Computed values

According to hybrid DFT (HSE06), sodium at the magnesium position next to lithium at the magnesium position in rock-salt MgO (charge -1, spin 1/2, about Cs symmetry, nucleus: Li with 5 O at 1.98 to 2.20 Å, part of the defect, 2.42 Å from the atom with the most spin) (remark: HSE06, which gave the structure, may spread the hole too far) has a smallest-magnitude principal component of the ⁷Li HFC tensor of -0.16 MHz, a ⁷Li A-tensor eigenvalue with the second-largest absolute value of -5.25 MHz and an A(⁷Li) principal value (largest in magnitude) of -5.34 MHz. At the hybrid DFT (HSE06) level, an interstitial lithium atom next to indium at the hafnium position in monoclinic HfO2 (charge +1, spin 1/2, about C1 symmetry, nucleus: Li with 5 O at 1.84 to 2.13 Å, 1 In at 2.36 Å and 1 Hf at 2.62 Å, part of the defect, 6.38 Å from the atom with the most spin) shows a smallest-magnitude principal component of the ⁷Li HFC tensor of -0.38 MHz, a ⁷Li A-tensor eigenvalue with the second-largest absolute value of 0.45 MHz and an A(⁷Li) principal value (largest in magnitude) of -0.49 MHz.